Calculated properties

When a surface Co atom (bonded to 9 Co, and to Cl and Mo of the adsorbate; 0.1 Å above the adsorbate-free surface's top heavy atom; one of 4 alike) beside intact adsorbed MoCl5 on clean (0001) surface of cobalt (surface coverage 1.19 nm⁻²) is calculated with r²SCAN+rVV10 (remark: at best metastable, as a reacted form is lower), the shortest bond length Co-Co is 2.41 Å, the longest bond length Co-Co is 2.51 Å, the bond length Co-Cl (to the adsorbate) is 2.36 Å and the bond length Co-Mo (to the adsorbate) is 2.94 Å.